[r2SCAN meta-GGA] Mo diffusion along the symmetric tilt grain boundary of hcp Ru with boundary plane (202̄1) and tilt axis [12̄10] (remark: this method missed its lab check): E(substitutional Mo) − E(most stable Mo state there) = 0.00 eV, energy of the Mo–vacancy complex on Ru sites above the most stable Mo configuration there = 1.75 eV